InGa2AlSe6 in C2/c | r2SCAN (remark: doubtful: a label or description may not fit the structure that was computed) | mean atomic volume 24.0 Å³ per atom
HgAlGaSe2Te2 in No. 5 | PBEsol | mean atomic volume 28.6 Å³ per atom
SrTcO3 in C2/m | PBEsol | mean atomic volume 14.8 Å³ per atom
CsClF6 in R-3 | HSE06 | mean atomic volume 18.2 Å³ per atom